Calculated properties

## Zr₂SnPtS₈ (space group No. 12), sheet, 1 ML
PBE+D3(BJ) results
cleaving energy: 0.40 J/m²